First-principles data

crystal, space group, system, method, remark, V/N [Å3/atom]
LaCa₂S₃, P3̄m1, -, MS-B86bl, -, 24.5
AlBN2, Pmc21, at 2 GPa, WC, -, 8.0
WRbCsF₆, P3m1, -, r2SCAN meta-GGA, -, 17.9
CoI₃, R3̄, -, r²SCAN+rVV10, -, 31.0
Cd2OS, Pnma, -, PBE0-1/3, -, 19.0
ordered GaAs₀.₅Sb₀.₅, P3m1, +2.4% strain applied along the [112̄0] axis, r2SCAN meta-GGA, -, 26.1
PbSnSr₃Li₄N₆, Cm, -, MS0, doubtful: the cell isn't fully relaxed, 14.8
GeSiCSn, Cc, at 5 GPa, DFT (PBEsol), -, 17.0